Calculated properties

[DFT (r2SCAN)] Mo₄TaSb₂ in I4/mmm, #139, no spin: K0 = 82 GPa
[DFT (r2SCAN)] ThCs₂I₃Cl₃ in Pmn2₁, #31: cell volume per atom = 44.7 Å3/atom